Task: estimate the PBEsol result for VCoGe (space group #194).
Answer: mean atomic volume 12 Å³/atom

Task: estimate the PBEsol result for LiCu3 (space group #166).
Answer: mean atomic volume 11 Å³/atom

Q: What does r²SCAN give for VAu (space group P4/mmm)?
A: The mean atomic volume is 15 Å³/atom.

Task: estimate the mBEEF result for ordered IrIn0.5Ga0.5 (space group #123).
Answer: mean atomic volume 15 Å³/atom